Computed values

Formula; Symmetry; Method; Result; measured
BiInSe; Pnma; r²SCAN+rVV10; "calculated density 7.27 g/cm³; energy above the convex hull of competing phases -17 meV/atom; cohesion energy 3.08 eV/atom"; -
TiSn9O20; C2/m, No. 12; r2SCAN; "calculated density 6.67 g/cm³; energy above the convex hull of competing phases 11 meV/atom; cohesion energy 5.03 eV/atom"; -
Fe4Co8Ga3Ge; R-3m, No. 166; r2SCAN; "calculated density 8.87 g/cm³; energy above the convex hull of competing phases -1 meV/atom; cohesion energy 4.55 eV/atom; D(E_F) 0.26 per eV per atom"; -
Ti4CuO2; Cmcm, No. 63; r2SCAN; "calculated density 5.69 g/cm³; energy above the convex hull of competing phases 50 meV/atom; cohesion energy 5.71 eV/atom; D(E_F) 0.55 per eV per atom"; -
TmCrO3; Pnma; r²SCAN+U; "calculated density 8.40 g/cm³; energy above the convex hull of competing phases -42 meV/atom"; -
Ca3La3(BO3)5; P6_3mc, No. 186; r2SCAN; "calculated density 4.50 g/cm³; energy above the convex hull of competing phases -11 meV/atom; cohesion energy 6.79 eV/atom"; -
Na2Ge2S5; Cmcm, No. 63; r²SCAN+rVV10; "calculated density 2.73 g/cm³; energy above the convex hull of competing phases 10 meV/atom; cohesion energy 3.67 eV/atom"; Na2Ge2S5 (orthorhombic): density 2.71 g/cm³ (calculated from lattice parameters, X-ray)
Nb6Mo3Ru; P2_1/m, No. 11; r²SCAN+rVV10; "calculated density 9.47 g/cm³; energy above the convex hull of competing phases 7 meV/atom; cohesion energy 6.71 eV/atom; D(E_F) 0.60 per eV per atom"; -
Ca5Sb2Te2; C2/m, No. 12; r2SCAN; "calculated density 3.50 g/cm³; energy above the convex hull of competing phases 154 meV/atom; cohesion energy 3.62 eV/atom"; -
Ta8Tc; I4/mmm; r²SCAN+rVV10; "calculated density 16.39 g/cm³; energy above the convex hull of competing phases 22 meV/atom; cohesion energy 8.28 eV/atom; D(E_F) 0.90 per eV per atom"; -
AgZnGaTe3; I-42d, No. 122; r2SCAN; "calculated density 5.78 g/cm³; energy above the convex hull of competing phases 10 meV/atom; cohesion energy 2.74 eV/atom"; -
HfPd15Pb4; P4/mmm, No. 123; r2SCAN; "calculated density 12.98 g/cm³; energy above the convex hull of competing phases 0 meV/atom; cohesion energy 4.39 eV/atom; D(E_F) 0.17 per eV per atom"; -
YB6; Pm-3m, No. 221; r2SCAN; "calculated density 3.73 g/cm³; energy above the convex hull of competing phases 13 meV/atom; cohesion energy 6.36 eV/atom; D(E_F) 0.11 per eV per atom"; density 3.72 g/cm³ (288 K)
KLiHgTe2; I-4m2, No. 119; r²SCAN+rVV10; "calculated density 5.48 g/cm³; energy above the convex hull of competing phases -17 meV/atom; cohesion energy 2.51 eV/atom"; -
NaCa3IrO6; R-3c, No. 167; r2SCAN; "calculated density 5.24 g/cm³; energy above the convex hull of competing phases -3 meV/atom; cohesion energy 5.20 eV/atom"; -
ScPd5Sb; P4/mmm; r2SCAN; "calculated density 9.67 g/cm³; energy above the convex hull of competing phases -17 meV/atom; cohesion energy 4.58 eV/atom; D(E_F) 0.21 per eV per atom"; -